Computed values

Calculations on a freestanding (001)-oriented ZrO2 thin film 2 cation layers thick, cut from the ferroelectric orthorhombic Pca2_1 phase (without surface passivation, polar axis along [001], surfaces designated by the film's polarization as cut) with one-shot HSE06 on r²SCAN+rVV10 orbitals and geometries (remark: not checked against measurements; the film left that phase as it relaxed, and what it became depends on the search; the k-mesh can miss a band edge) yield a surface ionization energy at the positive end of the polarization of 8.24 eV, an ionization potential of the negatively polarized surface of 8.24 eV, a depth of the conduction band minimum below the vacuum level of the positive polar face of 2.62 eV, an electron affinity (EA) on the face with negative polarisation charge of 2.62 eV and a theoretical band gap Eg (counting any surface states) of 5.62 eV. Calculations on a free-standing (110) film of 6 cation layers cut from tetragonal (P42/nmc) Hf0.5Zr0.5O2 (indexed on a 3.6 × 3.6 × 5.2 Å cell, Hf and Zr in alternate planes, at -1.5% biaxial strain, bare) with HSE06 on r²SCAN+rVV10 geometries (remark: not checked against measurements; it may have no barrier to the lower form; only metastable; the k-mesh can miss a band edge) yield an ionisation energy (mean of both faces) of 8.38 eV, an electron affinity χ (two-surface average) of 3.31 eV and a theoretical band gap Eg (counting any surface states) of 5.07 eV. Calculations on a freestanding HfO2 membrane with (010) faces and 6 cation layers, derived from the monoclinic P21/c polymorph (HF uptake: 1 per 26 Å² per face) with HSE06 on r²SCAN+rVV10 geometries (remark: not checked against measurements; sensitive to the arrangement of H; the k-mesh can miss a band edge) yield an ionisation energy (mean of both faces) of 8.66 eV, an electron affinity χ (two-surface average) of 2.79 eV and a theoretical band gap Eg (counting any surface states) of 5.86 eV.